Calculated properties

r2SCAN+rVV10 predicts that Ag₂GeHgS₄ [I4̄] has an atomic volume of 22.8 Å³/atom.
r2SCAN+rVV10 predicts that chalcopyrite Sb₂SiZn has an incompressibility of 60 GPa.
r2SCAN+rVV10 gives KAlHF3 [Cmmm] a magnetization M of 0.00 μ_B/atom.
HSE06 gives Cu₂S₄SbTl [P3₁21] a magnetization M of 0.00 μ_B/atom.
r²SCAN predicts that Cu₆Pd₄Po₄Te₇ [P3̄m1] has an enthalpy of formation of -0.07 eV/atom.
r2SCAN+rVV10 gives the (01-12) surface of GaAl4As5 [R3m] a γ_surf of 1.10 J/m^2.
r2SCAN+rVV10 gives CdCu₂GeSe₃Te [Cm] a magnetization M of 0.00 μ_B/atom.
r2SCAN+rVV10 gives Bi2O4F [C2/c] an enthalpy of formation of -1.12 eV/atom.
HSE06 predicts that ordered Hf₀.₅Zr₀.₅Cl₄ [I4̄m2] has a calculated VBM–CBM gap of 3.94 eV.
r²SCAN gives 4H-Ge [P63/mmc] an enthalpy of formation of 0.00 eV/atom.
r²SCAN predicts that the (21̄1̄3) surface plane of LaO₂₄Sr₇Ta₆V₂ [R3] (remark: perhaps lowered by a distortion) has a γ_surf of 1.41 J/m^2.
PBEsol predicts that LiNb₃ [P4/mmm] has an atomic volume of 17.8 Å³/atom.
r2SCAN+rVV10 gives ordered Cs₂BeSn₀.₅Ge₀.₅Te₄ [F222] a magnetization M of 0.00 μ_B/atom.
r²SCAN predicts that ordered GaSb₀.₇₅As₀.₂₅ [P4̄3m] has a r2SCAN λep at 0.1 e⁻/atom doping of 0.75, a logarithmic average phonon frequency ω_log at a doping of 0.1 electrons per atom in r2SCAN of 7.8 meV, an anisotropic Tc at a doping of 0.1 electrons per atom (r2SCAN) of 3.4 K and a r2SCAN-calculated critical temperature for superconductivity at an electron doping level of 0.1 per atom of 3.3 K.
Boltzmann equation in r2SCAN+U predicts that BeCr2O4 [Pnma] (temperature: 600) (remark: without scattering by spins) has an average lattice thermal conductivity at 600 K (r2SCAN+U) of 19.4 W m⁻¹ K⁻¹, a r2SCAN+U BTE phonon thermal conductivity κph in the direction of poorest heat conduction at 600 K of 16.50 W m⁻¹ K⁻¹ and a κ_lat anisotropy ratio (max/min) at 600 K from BTE calculations using r2SCAN with a Hubbard U correction of 1.33.
r²SCAN gives Bi₃Ge₃LaS₉Se₃ [R3c] a magnetization M of 0.00 μ_B/atom.